Simulation summary

r2SCAN+rVV10 gives NiGeSb (P2$_1$/c) a formation energy of -0.15 eV/atom.
r2SCAN predicts that Y$_6$Bi$_{17}$IrO$_{36}$ (P1) has a volume of 17.2 Å³/atom.